DFT results

S3O4 (Pmmm) was studied in PBE+D3(BJ) (remark: doubtful), where its density of states within about 0.4 eV of the Fermi level equals 0.445 states/eV per atom.